Computed values

Formula  Space group  System  Theory  Relative coherence contribution to the lattice thermal conductivity at 300 K (BTE, HSE06, mass of one element modified) [%]  HSE06-BTE ratio of four-phonon to total scattering for heat-conducting modes at T = 300 K, with the mass of one atomic species altered [%]  Phonon mean free path at 50% cumulative lattice thermal conductivity at 300 K (BTE, HSE06, one element's mass changed) [nm]  a-axis phonon thermal conductivity κ_ph at T = 300 K from HSE06 Boltzmann transport with one element's mass artificially changed [W m-1 K-1]  b-axis lattice thermal conductivity κ_lat at 300 K with mass substitution on one element (HSE06, phonon BTE) [W m-1 K-1]  c-axis lattice thermal conductivity κ_l at T = 300 K from Boltzmann transport with the HSE06 hybrid functional and a modified mass for one element [W m-1 K-1]
double perovskite ScCa₂SbO₆  -  temperature: 300, mass of: Ca, mass: 87.6  Boltzmann equation in the hybrid HSE06, with Ca's mass set to 87.6  8.00  9.0  64.0  5.09  5.18  5.37
beta-RuP4  P-1  temperature: 300, mass of: Ru, mass: 31.0  Boltzmann equation in the hybrid HSE06, with Ru's mass set to 31  0.35  1.5  177.4  45.79  47.54  45.58
ZnMg₂S₃  #36  temperature: 300, grain: 20, mass of: Zn, mass: 24.3  Boltzmann equation in the hybrid HSE06, with Zn's mass set to 24.3  1.02  14.2  83.7  26.83  28.82  28.84
TiSc₂O₅  #36  temperature: 300, mass of: Ti, mass: 178.0  Boltzmann equation in the hybrid HSE06, with Ti's mass set to 178  7.00  6.0  57.9  9.15  5.98  7.00
Hf₇Ba₂O₁₆  #148  temperature: 300, mass of: Ba, mass: 87.6  Boltzmann equation in the hybrid HSE06, with Ba's mass set to 87.6  14.88  7.1  27.1  3.91  3.91  5.53
PbFCl-type LaSF  -  temperature: 300, grain: 20, mass of: S, mass: 127.6  Boltzmann equation in the hybrid HSE06, with S's mass set to 127.6  3.37  8.2  12.4  4.57  4.57  3.62
strontianite (SrCO3)  Pnma  temperature: 300, mass of: O, mass: 40.0  Boltzmann equation in the hybrid HSE06, with O's mass set to 40  15.50  25.0  8.9  1.75  1.98  1.89
spinel In₂CdO₄  #227  temperature: 300, mass of: In, mass: 178.0  Boltzmann equation in the hybrid HSE06, with In's mass set to 178  2.49  4.7  164.3  16.66  16.66  16.66
BeZnSi₂N₄  #82  temperature: 300, grain: 20, mass of: Zn, mass: 28.0  Boltzmann equation in the hybrid HSE06, with Zn's mass set to 28  0.15  1.9  198.3  73.59  73.59  90.56
DyTiSbO6  P312  temperature: 300, mass of: Ti, mass: 118.7  Boltzmann equation in the hybrid HSE06, with Ti's mass set to 118.7  2.82  5.1  44.5  8.15  8.15  6.29
GaZn₂AgSe₄  #121  temperature: 300, grain: 20, mass of: Ag, mass: 63.5  Boltzmann equation in the hybrid HSE06, with Ag's mass set to 63.5  3.00  19.0  92.1  4.80  4.80  4.70
PbSb2O6-type CaSb₂O₆  -  temperature: 300, mass of: Ca, mass: 137.0  Boltzmann equation in the hybrid HSE06, with Ca's mass set to 137  1.86  8.0  36.0  12.47  12.47  5.48
CdBeGe₂As₄  #121  temperature: 300, mass of: Cd, mass: 24.3  Boltzmann equation in the hybrid HSE06, with Cd's mass set to 24.3  0.00  9.0  283.2  29.18  29.18  22.66
SrLiAs  #62  temperature: 300, mass of: Sr, mass: 40.1  Boltzmann equation in the hybrid HSE06, with Sr's mass set to 40.1  6.00  12.0  17.3  2.89  4.16  2.46
zircon-type TaBO₄  -  temperature: 300, mass of: Ta, mass: 45.0  Boltzmann equation in the hybrid HSE06, with Ta's mass set to 45  1.06  2.2  87.3  53.44  53.44  77.56
Zn₂GeSe₄  #121  temperature: 300, mass of: Se, mass: 32.1  Boltzmann equation in the hybrid HSE06, with Se's mass set to 32.1  0.82  10.5  128.4  7.51  7.51  11.57
V₂Mg₃O₈  #166  temperature: 300, grain: 20, mass of: Mg, mass: 114.8  Boltzmann equation in the hybrid HSE06, with Mg's mass set to 114.8  5.97  7.1  57.1  4.90  4.90  5.64
CuGaSeS  I212121  temperature: 300, mass of: Se, mass: 32.1  Boltzmann equation in the hybrid HSE06, with Se's mass set to 32.1  1.72  14.8  179.1  7.98  8.18  8.80
BeGeAs2  I-42d  temperature: 300, mass of: Be, mass: 65.4  Boltzmann equation in the hybrid HSE06, with Be's mass set to 65.4  0.93  6.4  141.3  41.05  41.05  40.13
wurtzite-derived Mg₂SbN₃  -  temperature: 300, mass of: Sb, mass: 28.1  Boltzmann equation in the hybrid HSE06, with Sb's mass set to 28.1  0.65  3.0  150.4  54.97  61.41  70.49
Ta₂HgO₆  #60  temperature: 300, mass of: Hg, mass: 65.4  Boltzmann equation in the hybrid HSE06, with Hg's mass set to 65.4  24.05  9.4  17.9  3.12  2.39  3.41
Be2TeSe  I-42d  temperature: 300, mass of: Be, mass: 22.0  Boltzmann equation in the hybrid HSE06, with Be's mass set to 22  0.00  9.0  228.5  43.52  43.52  43.48
Al₂MgGeN₄  #121  temperature: 300, mass of: Mg, mass: 65.4  Boltzmann equation in the hybrid HSE06, with Mg's mass set to 65.4  0.16  1.7  269.6  84.14  84.14  73.21
Mo₂SnO₈  #13  temperature: 300, mass of: Mo, mass: 183.8  Boltzmann equation in the hybrid HSE06, with Mo's mass set to 183.8  5.53  5.7  60.1  6.15  5.00  6.86